First-principles data

monoclinic HfTe₂Se (space group No. 11) by HSE06+D3(BJ) → calculated E_gap 0.00 eV